Computed values

orthorhombic Cd3S2Se (space group #71), at 1.5 GPa by MS-B86bl (remark: doubtful: the gap is so narrow that the bands may be crossed or inverted) → theoretical smallest direct gap 0.078 eV